DFT results

With r²SCAN, we obtain for the 193Ir Mössbauer spectrum of MgRhIr2B (P4/mmm) a nuclear quadrupole splitting of Ir of -3.47 mm/s, an EFG V_zz (Ir) of -21.9 ×10²¹ V/m² and a quadrupole asymmetry parameter for iridium of 0.43.
With r²SCAN+U, we obtain for tetragonal NiIrSbO6 (#102) an Ir quadrupolar coupling constant C_Q (absolute value) of 495 MHz and a highest nuclear quadrupole resonance frequency of iridium of 248 MHz.
Calculations on F on O's site in Ba3SiO5 (I4/mcm) (site 4c at 0 0 0, in the growth that favours it most) with r²SCAN with HSE06 band edges (remark: further charges may be stable) yield an energy of defect formation with the Fermi level at the gap centre of -0.85 eV.
With r²SCAN+rVV10, we obtain for CsBaTaS4 (P21/m) a slope of E_g versus pressure of -23.5 meV/GPa, a calculated derivative of the band gap with respect to ln V of 0.21 eV, a calculated change in the smallest direct energy gap per unit volumetric strain of -1.49 eV and a bulk modulus −V(∂P/∂V) of 9.0 GPa.